LuTc4Ge2 (Cmmm); r2SCAN meta-GGA; N_5d(E_F) of Lu in states/(eV·Lu atom): 0.43; N_4f(E_F) of Lu in states/(eV·Lu atom): 0.003; N_4d(E_F) of Tc in states/(eV·Tc atom): 0.90; N_4s(E_F) of Ge in states/(eV·Ge atom): 0.025; N_4p(E_F) of Ge in states/(eV·Ge atom): 0.32
Cu7 Mg3 Si4 (No. 12); r2SCAN meta-GGA; volume: 14.2 A^3/atom
Ge2 Li3 Pa1 Se6 (No. 12); r2SCAN meta-GGA; average net Bader charge per Li atom: 0.91 e; average net Bader charge per Pa atom: 2.14 e; average net Bader charge per Ge atom: 0.78 e; average net Bader charge per Se atom: -1.07 e
Mg1 P2 Ru2 (No. 139); r2SCAN meta-GGA; ρ × λ (worst axis): 16.7 ×10⁻¹⁶ Ω m²
Fe2 La2 N1 P2 (No. 12); r2SCAN meta-GGA; principal EFG component V_zz at the P site: -0.61 ×10²¹ V/m²; electric field gradient asymmetry η at the phosphorus nucleus: 0.64; principal EFG component V_zz at the N site: 0.19 ×10²¹ V/m²; electric field gradient asymmetry η at the nitrogen nucleus: 0.91; magnitude of e²qQ/h at the N site: 0.096 MHz; N NQR frequency ν_NQR (highest line): 0.094 MHz
Au1 Sc1 (No. 63); r2SCAN meta-GGA; average net Bader charge per Sc atom: 1.65 e; average net Bader charge per Au atom: -1.65 e
MgSO3 (R-3); r2SCAN meta-GGA; average net Bader charge per Mg atom: 1.78 e; average net Bader charge per S atom: 2.63 e; average net Bader charge per O atom: -1.47 e
Li2CuPa2S6 (C2/m); HSE06 hybrid DFT; largest absolute integrated magnetization in any Pa atomic sphere: 0.41 μ_B